First-principles data

Hf6MnAs2 (P31m), neutral Mn-on-Hf antisite (14-fold site), 27-atom cell
functional: DFT-PBEsol
displacement d_max of the most displaced host atom: 0.288 Å